{"compound": "Co8NiAg", "space_group": "P3m1", "method": "DFT-r2SCAN", "remark": "doubtful: it includes the strain energy of another functional's geometry", "formation energy per atom [eV atom⁻¹]": 0.11}